Calculated properties

Crystal & Space group & Functional & Magnetization M [μ_B/atom] \\
\hline
rhombohedral Cs1 Ge1 I3 & R3m, #160 & vdW-DF-cx & 0.00 \\
orthorhombic Cu2 Ir1 Pt4 Rh2 & Immm, #71 & PBEsol & 0.00 \\
orthorhombic Ga4 Lu1 Ni1 & Cmcm, #63 & r2SCAN & 0.00 \\
hexagonal Li1 Mg1 Sb1 & P6$_{3}$mc, #186 & r2SCAN+rVV10 & 0.00 \\